Computed values

PBE0-D3(BJ) on r2SCAN+rVV10 geometries run on amorphous Al2O3, one H2 molecule, at one cell's bottleneck, in a ring of 4 Al and 4 O atoms, centred 1.73 Å from the nearest atom of the undisturbed glass, closest contact H to Al 1.83 Å (remark: not checked against measurements; a learned potential made the glass) finished: barrier to permeation (highest point of the easiest path through the glass, relative to the free gas) = 2.16 eV, barrier to diffusion (highest point of the easiest path through the glass, relative to the lowest site) = 2.13 eV